Simulation summary

Calculations on TlS3Cl (R3m) with GGA-PBEsol yield a ΔEf of -0.02 eV/atom.
With PET-OMAD-S (machine-learned potential), we obtain for NbTa2Mo (F-43m) a ΔEf of -0.05 eV/atom.
With GGA-PBEsol, we obtain for Be2Zn3Se3Te2 (R3m) a ΔEf of -0.53 eV/atom.
With HSE, we obtain for TiNiAg (I4mm) a ΔEf of -0.14 eV/atom.
Calculations on Pt3Hg2 (P-3m1) with RPA@r²SCAN yield a ΔEf of 0.05 eV/atom.
With HSE, we obtain for NaIr2 (Fd-3m) a ΔEf of 0.37 eV/atom.
With PET-OMat-S (machine-learned potential), we obtain for Sc4Bi2AsTe (Cmmm) a ΔEf of -0.94 eV/atom.
Calculations on La2ScSi2 (Immm) with r²SCAN yield a ΔEf of -0.72 eV/atom.
Calculations on HfAgInSn (Pmmm) with OFR2 yield a ΔEf of -0.14 eV/atom.
Calculations on Y4Zr2CN5 (C2/m) with r²SCAN yield a ΔEf of -1.73 eV/atom.
With mBEEF, we obtain for CuAlTe2 (I-42d) a ΔEf of -0.45 eV/atom.
When AlAsO4 (P3121) is measured, the formation enthalpy is -1431.1 kJ/mol (298.15 K). With RPA@r²SCAN, we obtain for AlAsO4 (I41/amd) a ΔEf of -2.08 eV/atom.
Calculations on PbGeSiN4 (Imma) with PET-OMat-S (machine-learned potential) yield a ΔEf of 0.29 eV/atom.
Calculations on Cd5ZnS4Se2 (Pmm2) with SCAN (remark: doubtful: it includes the strain energy of another functional's geometry) yield a ΔEf of -0.78 eV/atom.
With r²SCAN+SOC, we obtain for Au4In7Sb (P-43m) a ΔEf of -0.28 eV/atom.
Calculations on Ag4Pd2GaAl (P-6m2) with HSE (remark: doubtful: it includes the strain energy of another functional's geometry) yield a ΔEf of -0.27 eV/atom.